Computed values

r²SCAN+SOC predicts that CaSn2S3(110) surface [#139] (11.4 Å thick film) has an ionization energy of 4.50 eV. HSE12 predicts that V(Se)^{0} in a sheet of WMoS3Se (36-atom host supercell) (remark: doubtful) has an ionization energy of 6.40 eV. PBEsol gives K2TlBr3(010) surface [#71] (6.5 Å thick film) an ionization energy of 5.53 eV. PBEsol+D3 gives BaN3Cl(010) surface [#11] (8.9 Å thick film) an ionization energy of 5.65 eV.